At the PBE+D3(BJ) level, monoclinic MoSeS (Pm, no. 6) shows an enthalpy of mixing ΔH_mix from the R3m end members MoS2 and MoSe2 of 1.706 meV per atom.
According to DFT (LDA), rhombohedral Mo4Se7S (R3m, no. 160) has an enthalpy of mixing ΔH_mix from the R3m end members MoS2 and MoSe2 of 2.168 meV per atom.
According to DFT (LDA), Mo2SeS3 (Cm) has an enthalpy of mixing ΔH_mix from the R3m end members MoS2 and MoSe2 of 3.208 meV per atom.